First-principles data

Q: What does PBEsol on HSE06 geometries give for Re_{Si} in 4H-SiC (4H polytype, charge +1, spin 1, on the quasi-cubic site of Si, about C3v symmetry, nucleus: C with 3 Si at 1.90 to 1.91 Å and 1 Re at 1.99 Å, 1.99 Å from the atom with the most spin)?
A: The isotropic ¹³C hyperfine coupling constant is -10.2 MHz, the dipolar ¹³C hyperfine coupling constant T (A∥ = a_iso + 2T) is -0.85 MHz and the spin-up minus spin-down electron count in the atom's Voronoi cell is 0.071 electrons.

Q: What does r2SCAN on HSE06 geometries give for Al on C's site next to N on C's site in C in Fd-3m (charge -1, spin 1/2, about Cs symmetry, nucleus: C with 4 C at 1.53 to 1.55 Å, 2.36 Å from the atom with the most spin) (remark: in a test radical the isotropic part was over 25% off the all-electron value)?
A: The isotropic ¹³C hyperfine coupling constant is 22.1 MHz and the dipolar ¹³C hyperfine coupling constant T (A∥ = a_iso + 2T) is 1.55 MHz.

Task: estimate the DD-PBE0 on HSE06 geometries result for a C_{B}-C_{B} pair in cubic BN (charge -1, spin 1/2, about C1 symmetry, nucleus: C with 1 C at 1.45 Å and 3 N at 1.47 to 1.49 Å, part of the defect, 1.45 Å from the atom with the most spin) (remark: this charge is never the stable one).
Answer: isotropic ¹³C hyperfine coupling constant -19.6 MHz, dipolar ¹³C hyperfine coupling constant T (A∥ = a_iso + 2T) -2.96 MHz and spin-up minus spin-down electron count in the atom's Voronoi cell 0.005 electrons